Relaxed structures from a DFT study of a recoiling Se atom in WSe2; 2H polytype, bonded to 3 W, 150-atom cell at 0 K, at r2SCAN+rVV10's lattice, 60° from pointing at a bonded neighbour, on a line that passes 1.5 Å from the Se atom 3.0 Å ahead

They can include metastable forms, forms that only their symmetry keeps from distorting, and reference structures, such as a clean host or a free molecule. Many lattices were held, and may come from another functional. Learned potentials proposed many of the starting structures, and made any amorphous part.

A supercell after a recoil (100 Se and 50 W atoms), relaxed in r2SCAN:
150
Lattice="6.6108 5.7251 -13.1797 1.6527 8.5876 13.1797 16.5269 0 0" pbc="T T T"
Se 18.251 6.636 -11.585
Se 21.524 6.644 -11.602
Se 14.968 6.656 -11.647
W 11.689 4.764 -10.174
W 8.235 4.776 -10.122
W 14.949 4.721 -10.021
W 21.535 4.719 -9.956
W 9.973 7.584 -10.025
W 13.283 7.609 -10.02
W 23.203 7.595 -9.967
W 18.239 4.727 -9.927
W 16.592 7.592 -9.939
W 19.892 7.59 -9.916
Se 13.254 3.807 -8.42
Se 8.342 6.6 -8.355
Se 11.642 6.6 -8.422
Se 6.704 3.789 -8.34
Se 16.554 3.786 -8.29
Se 19.898 3.783 -8.26
Se 14.906 6.62 -8.329
Se 18.231 6.634 -8.257
Se 21.568 6.627 -8.283
Se 10.76 4.262 -6.602
Se 18.243 4.715 -4.961
Se 18.259 10.429 -4.952
Se 14.89 4.703 -4.884
Se 5.098 4.797 -4.884
Se 13.223 7.544 -4.874
Se 16.574 7.559 -4.939
Se 20.001 7.561 -4.924
Se 8.269 10.323 -4.915
Se 21.597 10.349 -4.93
Se 11.587 10.391 -4.919
Se 14.917 10.428 -4.947
Se 8.293 4.77 -4.752
Se 9.878 7.526 -4.821
Se 11.627 4.733 -4.497
W 3.369 3.78 -3.288
W 16.592 3.769 -3.274
W 18.261 6.617 -3.295
W 13.277 9.474 -3.259
W 16.593 9.481 -3.296
W 19.917 9.465 -3.279
W 6.646 3.802 -3.157
W 14.926 6.619 -3.237
W 5.119 6.684 -3.192
W 6.657 9.353 -3.209
W 9.923 9.456 -3.224
W 13.356 3.711 -3.108
W 8.212 6.672 -3.103
W 11.602 6.715 -3.088
W 9.897 3.734 -3.029
Se 6.626 1.835 -1.558
Se 16.597 1.838 -1.636
Se 3.34 1.858 -1.638
Se 18.251 4.721 -1.627
Se 4.958 4.759 -1.563
Se 16.619 7.584 -1.625
Se 19.9 7.566 -1.606
Se 8.266 10.446 -1.602
Se 14.945 10.439 -1.627
Se 18.247 10.419 -1.628
Se 21.559 10.425 -1.611
Se 11.614 10.45 -1.615
Se 16.576 13.25 -1.594
Se 19.901 13.251 -1.606
Se 9.961 1.774 -1.47
Se 13.307 1.778 -1.521
Se 15.01 4.731 -1.535
Se 9.901 7.61 -1.476
Se 13.331 7.622 -1.527
Se 11.652 4.724 -1.444
Se 8.252 4.763 -1.435
Se 6.625 7.603 -1.423
Se 5.028 0.988 1.435
Se 11.598 12.344 1.409
Se 15.005 12.334 1.434
Se 1.681 0.979 1.465
Se 9.915 9.441 1.497
Se 13.323 9.438 1.479
Se 8.239 12.336 1.486
Se 3.358 3.818 1.567
Se 6.674 3.822 1.563
Se 9.982 3.783 1.6
Se 13.282 3.773 1.608
Se 16.578 3.799 1.586
Se 5.005 6.647 1.612
Se 8.303 6.628 1.602
Se 11.625 6.616 1.591
Se 14.95 6.617 1.594
Se 18.246 6.641 1.605
Se 6.635 9.481 1.595
Se 16.621 9.469 1.566
Se 19.896 9.484 1.604
Se 18.283 12.342 1.555
Se 21.524 12.349 1.586
W 11.624 10.358 3.069
W 9.964 7.591 3.235
W 13.289 7.593 3.226
W 8.322 10.455 3.199
W 14.929 10.457 3.157
W 18.241 10.454 3.245
W 5.017 4.73 3.252
W 8.321 4.727 3.26
W 11.63 4.725 3.269
W 14.933 4.725 3.269
W 18.234 4.731 3.257
W 6.663 7.586 3.272
W 16.588 7.585 3.26
W 19.886 7.589 3.283
W 21.536 10.455 3.267
Se 11.599 12.353 4.464
Se 10.002 9.528 4.847
Se 13.262 9.539 4.832
Se 3.366 3.725 4.885
Se 6.663 3.738 4.896
Se 16.592 3.749 4.915
Se 9.971 3.763 4.926
Se 13.282 3.77 4.938
Se 5.016 6.623 4.94
Se 8.33 6.638 4.927
Se 14.922 6.648 4.921
Se 18.229 6.629 4.939
Se 11.63 6.656 4.907
Se 6.692 9.516 4.91
Se 16.55 9.527 4.884
Se 19.879 9.509 4.936
Se 3.349 7.554 8.204
Se 6.665 7.582 8.228
Se 16.57 7.573 8.215
Se 18.215 10.445 8.231
Se 5.034 10.456 8.22
Se 9.975 7.608 8.262
Se 13.273 7.601 8.261
Se 8.343 10.488 8.315
Se 14.895 10.472 8.306
Se 11.591 10.488 8.39
W 1.69 6.599 9.871
W 5.001 6.613 9.88
W 8.315 6.618 9.895
W 11.626 6.608 9.902
W 14.942 6.598 9.886
W 3.361 9.48 9.867
W 6.658 9.488 9.908
W 16.571 9.47 9.908
W 9.964 9.471 9.992
W 13.27 9.485 9.982
Se 16.587 7.55 11.545
Se 3.344 7.571 11.526
Se 6.649 7.565 11.547

A supercell after a recoil (100 Se and 50 W atoms), relaxed in r2SCAN:
150
Lattice="6.6108 5.7251 -13.1797 1.6527 8.5876 13.1797 16.5269 0 0" pbc="T T T"
Se 11.643 6.64 -11.595
Se 14.931 6.629 -11.569
Se 18.215 6.639 -11.599
W 8.4 4.77 -10.12
W 21.457 4.773 -10.121
W 11.625 4.712 -9.958
W 18.232 4.714 -9.956
W 9.966 7.595 -9.956
W 19.892 7.594 -9.96
W 23.189 7.584 -9.998
W 14.931 4.722 -9.908
W 13.277 7.583 -9.911
W 16.583 7.584 -9.912
Se 6.665 3.802 -8.712
Se 9.925 3.766 -8.35
Se 13.257 3.769 -8.261
Se 16.601 3.772 -8.258
Se 19.933 3.772 -8.348
Se 8.304 6.595 -8.348
Se 11.6 6.617 -8.278
Se 18.258 6.62 -8.278
Se 21.55 6.596 -8.348
Se 14.93 6.631 -8.241
Se 6.673 2.863 -6.591
Se 14.939 4.729 -4.986
Se 13.255 7.592 -4.973
Se 16.627 7.593 -4.97
Se 11.573 4.725 -4.931
Se 18.305 4.727 -4.928
Se 9.843 7.571 -4.885
Se 20.035 7.573 -4.885
Se 8.268 10.354 -4.919
Se 11.599 10.445 -4.94
Se 18.279 10.447 -4.939
Se 21.61 10.355 -4.92
Se 14.942 10.48 -4.934
Se 5.116 4.823 -4.749
Se 8.235 4.824 -4.75
W 13.285 3.78 -3.312
W 16.593 3.78 -3.311
W 11.612 6.642 -3.283
W 14.94 6.64 -3.325
W 18.27 6.644 -3.28
W 9.947 9.484 -3.257
W 13.276 9.491 -3.3
W 16.606 9.492 -3.296
W 19.93 9.487 -3.257
W 3.386 3.798 -3.193
W 9.966 3.795 -3.194
W 6.675 9.369 -3.195
W 5.112 6.71 -3.107
W 8.237 6.711 -3.108
W 6.676 3.887 -3.004
Se 14.938 4.738 -1.658
Se 13.312 1.875 -1.647
Se 16.566 1.875 -1.648
Se 11.675 4.748 -1.612
Se 18.202 4.749 -1.609
Se 10 7.601 -1.565
Se 13.296 7.584 -1.646
Se 16.584 7.583 -1.643
Se 19.879 7.606 -1.561
Se 11.63 10.431 -1.62
Se 14.94 10.412 -1.624
Se 18.251 10.433 -1.614
Se 8.298 10.459 -1.607
Se 21.576 10.46 -1.608
Se 3.294 1.887 -1.521
Se 10.062 1.885 -1.517
Se 13.265 13.24 -1.53
Se 16.619 13.239 -1.526
Se 6.678 1.842 -1.437
Se 4.952 4.806 -1.44
Se 8.401 4.804 -1.441
Se 6.673 7.628 -1.394
Se 10.03 9.44 1.445
Se 8.317 12.382 1.409
Se 1.728 0.983 1.484
Se 14.904 0.984 1.477
Se 8.318 6.591 1.547
Se 6.604 9.448 1.456
Se 11.699 12.341 1.476
Se 21.462 12.343 1.476
Se 3.36 3.791 1.591
Se 6.662 3.757 1.603
Se 9.976 3.756 1.598
Se 13.275 3.788 1.581
Se 16.582 3.808 1.576
Se 4.975 6.604 1.573
Se 11.661 6.6 1.558
Se 14.943 6.633 1.598
Se 18.222 6.634 1.604
Se 13.318 9.473 1.566
Se 16.584 9.484 1.604
Se 19.847 9.476 1.574
Se 14.956 12.348 1.593
Se 18.211 12.349 1.593
W 8.32 10.378 3.018
W 8.32 4.715 3.248
W 6.652 7.574 3.175
W 9.987 7.569 3.168
W 13.278 7.577 3.245
W 11.62 10.446 3.161
W 21.542 10.45 3.169
W 5.011 4.721 3.261
W 11.627 4.721 3.253
W 14.927 4.725 3.256
W 18.234 4.726 3.262
W 16.581 7.585 3.277
W 19.884 7.581 3.255
W 14.934 10.444 3.258
W 18.23 10.447 3.262
Se 6.707 9.501 4.774
Se 9.934 9.496 4.768
Se 16.579 3.732 4.898
Se 3.357 3.755 4.921
Se 6.669 3.774 4.929
Se 9.972 3.775 4.926
Se 13.278 3.756 4.914
Se 5.036 6.649 4.902
Se 11.602 6.646 4.895
Se 14.918 6.628 4.93
Se 18.241 6.629 4.935
Se 8.32 6.659 4.862
Se 13.236 9.506 4.885
Se 16.58 9.497 4.937
Se 19.926 9.51 4.893
Se 3.382 7.586 8.238
Se 13.275 7.587 8.237
Se 16.591 7.573 8.196
Se 14.915 10.451 8.209
Se 18.269 10.452 8.21
Se 6.685 7.631 8.309
Se 9.976 7.63 8.31
Se 5.082 10.477 8.311
Se 11.577 10.474 8.31
Se 8.331 10.469 8.696
W 1.701 6.621 9.877
W 5.022 6.622 9.917
W 11.639 6.622 9.919
W 14.954 6.621 9.876
W 3.373 9.51 9.908
W 13.286 9.509 9.909
W 16.592 9.496 9.856
W 8.331 6.638 9.953
W 6.597 9.461 10.08
W 10.064 9.46 10.082
Se 3.344 7.581 11.549
Se 16.59 7.597 11.525
Se 13.314 7.582 11.553
